Calculated properties

With r²SCAN+rVV10, we obtain for the band of the skeletal bend at CH bonded to two C and Ru (mixed with the antisymmetric Ru-C stretch of CH bonded to two C and Ru; 3 modes per cell) at the reacting site after the step RuCp2 → C10H9Ru* + H* (RuCp2 dissociates at a C-H bond of a ring) on Ru(0001), with a quarter layer of O in hcp hollows (2×2) (1.0 nm² cell) (remark: the product may have lower forms) a contribution of the assigned motion to the band of 58 %.
With r²SCAN+rVV10, we obtain for the band of the skeletal bend at N bonded to two C and Ge (mixed with the skeletal bend at Ge bonded to three Ge and N; one mode per cell) at the reacting site after the step Hf(NEtMe)4 → Hf(NEtMe)3* + NEtMe* on bare Ge(100), with buckled dimers (p(2×2)) (1.3 nm² cell) (remark: the product may have lower forms) a contribution of the assigned motion to the band of 35 %.
Calculations on the band of the rock of NH2 bonded to Si (one mode per cell) at the reacting site after the step N-HfCl2(NH2)* + NH3 → N-HfCl(NH2)2* + HCl (earlier: HfCl4 binds at N-H and loses Cl as HCl, then NH3 replaces the grafted group's Cl with NH2, releasing HCl) on β-phase Si3N4 (0001) surface with areal densities of 6.0 NH2/nm² and 6.0 NH/nm² (A_cell = 1.5 nm²) with r²SCAN+rVV10 (remark: the product may have lower forms; less sure, as it couples to atoms that were held) yield a contribution of the assigned motion to the band of 79 %.
Calculations on the band of the rock of GeH2 bonded to two Ge (mixed with the wag of H bonded to Ge and Si; one mode per cell) at the reacting site after the step Ge2H6(g) → Ge2H5* + H* (at the two atoms of one dimer (bare Ge and bare Ge)) on clean Si(001)-(2×1) surface (A_cell = 2.4 nm²) with r²SCAN+rVV10 (remark: the product may have lower forms) yield a contribution of the assigned motion to the band of 64 %.
With r²SCAN+rVV10, we obtain for the band of the bend of OH bonded to Hf and Si (mixed with the Si-O stretch of O bonded to Hf and Si; one mode per cell) at the reacting site before the step O-HfCl(OH)2* + H2O → O-Hf(OH)3* + HCl (earlier: HfCl4 binds at O-H and loses Cl as HCl, then H2O replaces the grafted group's Cl with OH, releasing HCl (twice)) on α-cristobalite SiO2(101) with 4.9 single silanols per nm² (1.6 nm² cell) a contribution of the assigned motion to the band of 63 %.
With r²SCAN+rVV10, we obtain for the band of the bend of OH bonded to two Al (mixed with the bend of CH bonded to two C and Ru; the highest in wavenumber of 3 such; one mode per cell) at the reacting site after the step Ru(chd)(CO)3 → Ru(chd)(CO)2* + CO (chd = 1,3-cyclohexadiene) on surface-hydroxylated α-Al2O3(0001) with bridge-bonded OH at an areal density of 15.3 nm⁻² (A_cell = 1.4 nm²) (remark: the product may have lower forms) a contribution of the assigned motion to the band of 44 %.
With r²SCAN+rVV10, we obtain for the band of the bend of CH bonded to two C (mixed with the C-C stretch of CH bonded to two C; bend of CH bonded to two C and Ru; the highest in wavenumber of 6 such; one mode per cell) at the reacting site after the step RuCp2 → Ru(C5H5)* + C5H5* on bare aluminum (111) substrate (A_cell = 1.1 nm²) (remark: the product may have lower forms) a contribution of the assigned motion to the band of 41 %.
Calculations on the band of the skeletal bend at C bonded to three C and Ru (the higher in wavenumber of 2 such; 2 modes per cell) at the reacting site after the step Ru(EtCp)2 → C14H17Ru* + H* (Ru(EtCp)2 dissociates at a C-H bond of an ethyl's CH3) on bare Ir(111) (1.0 nm² cell) with r²SCAN+rVV10 (remark: the product may have lower forms) yield a contribution of the assigned motion to the band of 53 %.
With r²SCAN+rVV10, we obtain for the band of the bend of OH bonded to two Hf (one mode per cell) at the reacting site after the step OH* + MeSO3H → O3SMe* + H2O on hydroxylated monoclinic HfO2(-111), with 2.3 terminal OH and 2.3 bridging OH per nm² (1.3 nm² cell) (remark: the product may have lower forms) a contribution of the assigned motion to the band of 78 %.
Calculations on the band of the torsion of SH bonded to Zn (mixed with the torsion of SH2 bonded to Zn; one mode per cell) at the reacting site before the step S-H* + MoO2Cl2 → S-MoO2Cl* + HCl on zinc-blende ZnS(110) with 1 ML of H2S (one per surface Zn), one-third dissociated into SH and H (A_cell = 1.2 nm²) with r²SCAN+rVV10 (remark: less sure, as it couples to atoms that were held) yield a contribution of the assigned motion to the band of 70 %.
Calculations on the band of the rock of CH3 bonded to N (the highest in wavenumber of 4 such; one mode per cell) at the reacting site after the step SiMe3(NMe2) → SiMe3* + NMe2* on bare copper (100) substrate (A_cell = 1.0 nm²) with r²SCAN+rVV10 (remark: the product may have lower forms) yield a contribution of the assigned motion to the band of 77 %.
With r²SCAN+rVV10, we obtain for the band of the bend of OH bonded to three La (mixed with the bend of OH bonded to Hf and two La; the 3rd highest in wavenumber of 3 such; 6 modes per cell) at the reacting site after the step O-H* + HfCl4 → O-HfCl3* + HCl on hydroxylated hexagonal La2O3(0001) with 10.0 × 10¹⁴ OH per cm² (A_cell = 1.2 nm²) (remark: one of several forms of this termination; the product may have lower forms; less sure, as it couples to atoms that were held) a contribution of the assigned motion to the band of 77 %.
Calculations on the band of the rock of CH3 bonded to C (mixed with the bend of CH bonded to two C and N; the 4th highest in wavenumber of 8 such; 2 modes per cell) at the reacting site after the step SiH3(NiPr2) → SiH3* + NiPr2* on bare molybdenum (110) substrate (A_cell = 1.1 nm²) with r²SCAN+rVV10 (remark: the product may have lower forms) yield a contribution of the assigned motion to the band of 65 %.
Calculations on the band of the umbrella of CH3 bonded to N (mixed with the antisymmetric deformation of CH3 bonded to Si; 2 modes per cell) at the reacting site after the step SiMe3(NMe2) → SiMe3* + NMe2* on bare GaAs(110) (A_cell = 1.4 nm²) with r²SCAN+rVV10 (remark: the product may have lower forms) yield a contribution of the assigned motion to the band of 73 %.
With r²SCAN+rVV10, we obtain for the band of the rock of CH2 bonded to C and N (mixed with the rock of CH3 bonded to C; the lower in wavenumber of 2 such; 2 modes per cell) at the reacting site before the step O-SiH2(NEt2)* + H2O → O-SiH2(OH)* + HNEt2 (earlier: SiH2(NEt2)2 binds at O-H and loses NEt2 as HNEt2) on a-InGaZnO4 surface at a coverage of 6.9 OH/nm² (A_cell = 1.2 nm²) (remark: one small patch, and a learned potential made the glass) a contribution of the assigned motion to the band of 44 %.
Calculations on the band of the Mo-Cl stretch of Cl bonded to Mo and Ti (mixed with the motion of the slab's own bonds; 2 modes per cell) at the reacting site after the step MoO2Cl2 → MoO2Cl* + Cl* on bare TiN(100) (A_cell = 1.2 nm²) with r²SCAN+rVV10 (remark: the product may have lower forms; less sure, as it couples to atoms that were held) yield a contribution of the assigned motion to the band of 35 %.
Calculations on the band of the symmetric N-C stretch of CH3 bonded to N (mixed with the rock of CH3 bonded to N; one mode per cell) at the reacting site after the step SiMe3(NMe2) → SiMe3* + NMe2* on bare AlN(10-10) (0.9 nm² cell) with r²SCAN+rVV10 (remark: the product may have lower forms) yield a contribution of the assigned motion to the band of 66 %.
Calculations on the band of the skeletal bend at Hf bonded to three N and O (mixed with the torsion of CH3 bonded to N; skeletal bend at N bonded to two C and Hf; one mode per cell) at the reacting site after the step O-H* + Hf(NMe2)4 → O-Hf(NMe2)3* + HNMe2 on Si0.5Ge0.5(100), dimers OH-terminated on Si and H-terminated on Ge, alternating sides along the row (A_cell = 1.2 nm²) with r²SCAN+rVV10 (remark: one random arrangement of the alloy; the product may have lower forms) yield a contribution of the assigned motion to the band of 30 %.